First-principles data

r²SCAN+D4 predicts that hexagonal zirconium(II) iodide (P63/mmc) has an exfoliation energy (E_exf) of 12.7 meV/Å^2. rev-vdW-DF2 gives rhombohedral boron monosulfide (R-3m) an exfoliation energy (E_exf) of 18.2 meV/Å^2. r²SCAN+rVV10 gives Bi2O2ICl (Pmma) an exfoliation energy (E_exf) of 12.9 meV/Å^2. r²SCAN+D4 predicts that trigonal Zr2CI2 (P-3m1) has an exfoliation energy (E_exf) of 14.5 meV/Å^2. r²SCAN+rVV10 predicts that orthorhombic ordered Hf2W0.5Mo0.5Te2 (Cmmm) has an exfoliation energy (E_exf) of 30.0 meV/Å^2. r²SCAN+rVV10 predicts that Ge5P12Se5 (P21/m) has an exfoliation energy (E_exf) of 15.5 meV/Å^2. r²SCAN+D4 predicts that rhombohedral Ge2SiAs (R-3m) has an exfoliation energy (E_exf) of 16.7 meV/Å^2.